{"compound": "Mo at the symmetric Σ5 (310)[001] tilt GB in W (bcc)", "system": "substituting for W, 6.3 solute atoms per nm²", "method": "LAK + Landauer transport", "remark": "the same calculation in r2SCAN missed its lab check on pure metals' clean boundaries; may not be converged", "RA_doped − RA_clean [fΩ m²]": -0.080, "AR [fΩ m²]": 1.21, "⟨R⟩, average electron reflection probability [%]": 48.0, "Landauer conductance per unit area [×10¹⁵ S/m²]": 0.3982}
{"compound": "Mo impurity at the fcc Ir Σ9 (221)[1-10] symmetric tilt GB", "system": "substituting for Ir, 2.25 solute atoms per nm²", "method": "r²SCAN + Landauer transport", "remark": "this method missed its lab check on pure metals' clean boundaries; may not be converged", "RA_doped − RA_clean [fΩ m²]": 0.112, "AR [fΩ m²]": 0.746, "⟨R⟩, average electron reflection probability [%]": 59.4, "Landauer conductance per unit area [×10¹⁵ S/m²]": 0.7958}
{"compound": "Σ3 (112)[1-10] symmetric tilt grain boundary in fluorite CoSi2 with P at the Co site", "system": "0.96 solute atoms per nm²", "method": "r²SCAN + Landauer transport", "remark": "this method missed its lab check on pure metals' clean boundaries; may not be converged", "RA_doped − RA_clean [fΩ m²]": -0.32, "AR [fΩ m²]": 1.38, "⟨R⟩, average electron reflection probability [%]": 52.9, "Landauer conductance per unit area [×10¹⁵ S/m²]": 0.3823}
{"compound": "W at the Σ9 (221)[1-10] symmetric tilt grain boundary in fcc Rh", "system": "substituting for Rh, 2.31 solute atoms per nm²", "method": "PBEsol + Landauer transport", "remark": "the same calculation in r2SCAN missed its lab check on pure metals' clean boundaries; may not be converged", "RA_doped − RA_clean [fΩ m²]": 0.103, "AR [fΩ m²]": 0.510, "⟨R⟩, average electron reflection probability [%]": 53.4, "Landauer conductance per unit area [×10¹⁵ S/m²]": 1.046}
{"compound": "Ta in the Cu (fcc) Σ7 (111) twist grain boundary", "system": "substituting for Cu, 2.58 solute atoms per nm²", "method": "PBEsol + Landauer transport", "remark": "the same calculation in r2SCAN missed its lab check on pure metals' clean boundaries; the solute changed the boundary's structure; may not be converged", "RA_doped − RA_clean [fΩ m²]": 0.353, "AR [fΩ m²]": 0.459, "⟨R⟩, average electron reflection probability [%]": 33.8, "Landauer conductance per unit area [×10¹⁵ S/m²]": 0.7369}
{"compound": "Cu-for-Si substitution at the (101) twin boundary of MnP-structure NiSi", "system": "0.99 solute atoms per nm²", "method": "PBEsol + Landauer transport", "remark": "the same calculation in r2SCAN missed its lab check on pure metals' clean boundaries; a lower structure may exist; may not be converged", "RA_doped − RA_clean [fΩ m²]": 0.35, "AR [fΩ m²]": 1.95, "⟨R⟩, average electron reflection probability [%]": 55.3, "Landauer conductance per unit area [×10¹⁵ S/m²]": 0.2828}
{"compound": "Ru substituted on the Sc site at the Al3Sc (L1₂) Σ11 (113)[1-10] symmetric tilt boundary", "system": "1.81 solute atoms per nm²", "method": "r²SCAN + Landauer transport", "remark": "this method missed its lab check on pure metals' clean boundaries; may not be converged", "RA_doped − RA_clean [fΩ m²]": 0.27, "AR [fΩ m²]": 2.01, "⟨R⟩, average electron reflection probability [%]": 53.5, "Landauer conductance per unit area [×10¹⁵ S/m²]": 0.2661}